First-principles data

Crystal, Symmetry, System, Theory, Remark, Result
MgBe2As2, P-3m1, -, Boltzmann equation in r²SCAN, -, "share of the lattice thermal conductivity that is tunnelling between modes at 300 K by the Boltzmann equation in r2SCAN 1.44 %; ratio of the best direction's lattice thermal conductivity to the worst's at 300 K by the Boltzmann equation in r2SCAN 1.62; lattice thermal conductivity in its worst direction at 300 K by the Boltzmann equation in r2SCAN 8.27 W/(m K); mean width of the phonons, as a share of their frequency, at 300 K by the Boltzmann equation in r2SCAN 1.23 %; mean lattice thermal conductivity at 300 K by the Boltzmann equation in r2SCAN 11.68 W/(m K); mean lattice thermal conductivity in r2SCAN at 300 K in grains of 20 nm 5.37 W/(m K)"
MgGa2Te4, I-4, (101) surface, r²SCAN+rVV10, may be polar, surface energy 0.50 J/m2
Ra5MoN5, C2/m, -, r²SCAN+rVV10, -, lattice thermal conductivity along a at 300 K by the Boltzmann equation in r2SCAN 1.91 W/(m K); lattice thermal conductivity along b at 300 K by the Boltzmann equation in r2SCAN 1.88 W/(m K); lattice thermal conductivity along c at 300 K by the Boltzmann equation in r2SCAN 0.90 W/(m K); free path beyond which half of the heat is carried at 300 K by the Boltzmann equation in r2SCAN 50.5 nm; mean lattice thermal conductivity with one isotope of each element at 300 K by the Boltzmann equation in r2SCAN 1.56 W/(m K); share of the heat-carrying phonons' scattering that is by four-phonon collisions at 300 K by the Boltzmann equation in r2SCAN 6.2 %
TiTa6Mo5, P4/mmm, (106) surface, r²SCAN+rVV10, -, surface energy 3.00 J/m2